{"formula": "Pd4Au5", "sg": "I4/mmm", "case": "(100) surface, 17.0 Å film", "xc": "hybrid DFT (HSE06)", "density of states within about 0.2 eV of the Fermi level [states/eV per atom]": 0.282}
{"formula": "GaIn2La3", "sg": "P-3m1", "xc": "DFT (r2SCAN)", "density of states within about 0.2 eV of the Fermi level [states/eV per atom]": 0.458}
{"formula": "Sn2Ni3CuSb(010) slab", "sg": "Cm", "case": "film 8.0 angstroms in thickness", "xc": "hybrid DFT (HSE06)", "density of states within about 0.2 eV of the Fermi level [states/eV per atom]": 0.421}
{"formula": "SnSeTe(100) slab", "sg": "C2/m", "case": "film 11.6 angstroms in thickness", "xc": "DFT-PBEsol", "density of states within about 0.2 eV of the Fermi level [states/eV per atom]": 0.293}
{"formula": "Sc3Se(100) slab", "sg": "I-4", "case": "film 11.0 angstroms in thickness", "xc": "DFT (r2SCAN)", "density of states within about 0.2 eV of the Fermi level [states/eV per atom]": 1.108}
{"formula": "AuPt4(110) slab", "sg": "I4/m", "case": "film 13.3 angstroms in thickness", "xc": "r2SCAN+SOC", "density of states within about 0.2 eV of the Fermi level [states/eV per atom]": 1.233}
{"formula": "H2V2O5", "sg": "C2/m", "case": "(100) surface, 17.9 Å film", "xc": "DFT-PBEsol", "density of states within about 0.2 eV of the Fermi level [states/eV per atom]": 0.339, "spin polarisation near the Fermi level [%]": 95.94, "largest spin moment on one atom [μB]": 0.947}
{"formula": "Hf3Ir2RhAl3", "sg": "P-62m", "case": "(10-10) surface, 6.2 Å film", "xc": "DFT-PBEsol", "density of states within about 0.2 eV of the Fermi level [states/eV per atom]": 0.906}
{"formula": "AgCu3", "sg": "Imma", "case": "(001) surface, 22.1 Å film", "xc": "DFT-PBEsol", "remark": "doubtful", "density of states within about 0.2 eV of the Fermi level [states/eV per atom]": 0.268}
{"formula": "Ga2Au2MgSr(10-10) slab", "sg": "P-3m1", "case": "film 3.9 angstroms in thickness", "xc": "r2SCAN+SOC", "remark": "doubtful", "density of states within about 0.2 eV of the Fermi level [states/eV per atom]": 0.505}
{"formula": "ScBaSi", "sg": "P4/nmm", "xc": "TM", "density of states within about 0.2 eV of the Fermi level [states/eV per atom]": 1.028}
{"formula": "AgIn5", "sg": "P4/mmm", "xc": "r2SCAN+rVV10", "density of states within about 0.2 eV of the Fermi level [states/eV per atom]": 0.372}
{"formula": "Al2ZnNi3(110) slab", "sg": "P4/mmm", "case": "film 6.1 angstroms in thickness", "xc": "DFT-PBEsol", "density of states within about 0.2 eV of the Fermi level [states/eV per atom]": 0.423}
{"formula": "CoZr2Sc(100) slab", "sg": "Pnma", "case": "film 6.2 angstroms in thickness", "xc": "DFT (LDA)", "density of states within about 0.2 eV of the Fermi level [states/eV per atom]": 1.451}
{"formula": "RhNiCu4", "sg": "P4/mmm", "case": "(110) surface, 5.4 Å film", "xc": "DFT-PBEsol", "remark": "doubtful", "density of states within about 0.2 eV of the Fermi level [states/eV per atom]": 1.104}
{"formula": "Ni5Co", "sg": "P4/mmm", "xc": "DFT-PBEsol", "density of states within about 0.2 eV of the Fermi level [states/eV per atom]": 1.352, "spin polarisation near the Fermi level [%]": -75.59, "largest spin moment on one atom [μB]": 1.719}
{"formula": "Sn4Cu2Ag(10-11) slab", "sg": "R-3m", "case": "film 11.2 angstroms in thickness", "xc": "DFT-PBEsol", "remark": "doubtful", "density of states within about 0.2 eV of the Fermi level [states/eV per atom]": 0.434}
{"formula": "LaPd6Te2", "sg": "I4mm", "case": "(100) surface, 4.1 Å film", "xc": "DFT-PBEsol", "density of states within about 0.2 eV of the Fermi level [states/eV per atom]": 0.611}
{"formula": "In5AgMg4", "case": "(110) film, ca. 9 Å thick, outermost indium exchanged for gallium", "xc": "hybrid DFT (HSE06)", "density of states within about 0.2 eV of the Fermi level [states/eV per atom]": 0.467}
{"formula": "MgIrCoAl", "sg": "F-43m", "case": "(110) surface, 8.4 Å film", "xc": "DFT-PBEsol", "density of states within about 0.2 eV of the Fermi level [states/eV per atom]": 1.001, "spin polarisation near the Fermi level [%]": -43.31, "largest spin moment on one atom [μB]": 1.141}
{"formula": "CoFeMn2", "case": "(11-20) film, ca. 7 Å thick, outermost manganese exchanged for nickel", "xc": "DFT (LDA)", "remark": "doubtful", "density of states within about 0.2 eV of the Fermi level [states/eV per atom]": 1.467, "spin polarisation near the Fermi level [%]": -7.84, "largest spin moment on one atom [μB]": 2.809}
{"formula": "Ir2BaBAs(100) slab", "sg": "I4mm", "case": "film 6.0 angstroms in thickness", "xc": "DFT (r2SCAN)", "remark": "doubtful", "density of states within about 0.2 eV of the Fermi level [states/eV per atom]": 0.402}
{"formula": "AuPd2Ba(10-10) slab", "sg": "R-3m", "case": "film 8.0 angstroms in thickness", "xc": "r2SCAN+SOC", "density of states within about 0.2 eV of the Fermi level [states/eV per atom]": 0.432}
{"formula": "In4Rh2Ir", "case": "(10-11) film, approximately 8 Å thick, indexed in the unit cell of the ordered structure", "xc": "DFT (LDA)", "density of states within about 0.2 eV of the Fermi level [states/eV per atom]": 0.645}
{"formula": "V2W", "sg": "P63/mmc", "case": "(10-10) surface, 12.7 Å film", "xc": "OFR2", "density of states within about 0.2 eV of the Fermi level [states/eV per atom]": 0.900}
{"formula": "AgBaSi", "sg": "P63/mmc", "xc": "hybrid DFT (HSE06)", "density of states within about 0.2 eV of the Fermi level [states/eV per atom]": 0.606}
{"formula": "PtTa(101) slab", "sg": "P4/mmm", "case": "film 13.8 angstroms in thickness", "xc": "r2SCAN+SOC", "density of states within about 0.2 eV of the Fermi level [states/eV per atom]": 0.623}
{"formula": "CuRbCl3(100) slab", "sg": "I4/mcm", "case": "film 10.5 angstroms in thickness", "xc": "DFT-PBEsol", "remark": "doubtful: the k-mesh, or the interpolation on it, may be too coarse", "density of states within about 0.2 eV of the Fermi level [states/eV per atom]": 0.102}
{"formula": "Sc2Fe3Cu", "sg": "P63/mmc", "case": "(10-10) surface, 12.5 Å film", "xc": "hybrid DFT (HSE06)", "density of states within about 0.2 eV of the Fermi level [states/eV per atom]": 0.438, "spin polarisation near the Fermi level [%]": -11.65, "largest spin moment on one atom [μB]": 3.135}
{"formula": "RuRh2Co2Al5", "sg": "Cm", "case": "(010) surface, 8.2 Å film", "xc": "r2SCAN+rVV10", "density of states within about 0.2 eV of the Fermi level [states/eV per atom]": 0.541}
{"formula": "In4Ag5(001) slab", "sg": "P-1", "case": "film 8.8 angstroms in thickness", "xc": "hybrid DFT (HSE06)", "density of states within about 0.2 eV of the Fermi level [states/eV per atom]": 0.372}
{"formula": "NiCu5Al4", "sg": "Cm", "case": "(010) surface, 4.1 Å film", "xc": "hybrid DFT (HSE06)", "density of states within about 0.2 eV of the Fermi level [states/eV per atom]": 0.387}